non-crystalline SiBCN with 8 atom % H (represented by Si28B24N54C8H10), one Xe atom, bottleneck geometry for a single cell: centre to nearest atom of the empty glass 1.73 Å, shortest guest–glass separation Xe···H 2.35 Å
functional: r²SCAN+rVV10
remark: not checked against measurements; the glass is a bond-switching model; bonds of the glass change; what the saddle joins is unconfirmed; a structure isn't fully relaxed; the barrier is only a lower bound for its path; one of the path's saddles is unconfirmed, so the barrier may be too low
permeation activation energy E_P (maximum along the most favorable pathway through the glass, measured from the free gas): 6.15 eV
zero-point energy correction to the permeation barrier: 0.02 eV

non-crystalline Zr2Al2O7, one Ne atom, at one cell's bottleneck, in a ring of 4 Al, 1 Zr and 5 O atoms, centred 1.46 Å from the nearest atom of the undisturbed glass, closest contact Ne to O 2.18 Å
functional: PBE0-D3(BJ) on r²SCAN+rVV10 geometries
remark: not checked against measurements; a learned potential made the glass; bonds of the glass change
permeation activation energy E_P (maximum along the most favorable pathway through the glass, measured from the free gas): 2.72 eV
diffusion energy barrier ΔE_diff (top of the easiest pathway through the glass, with the lowest-energy site as zero): 2.29 eV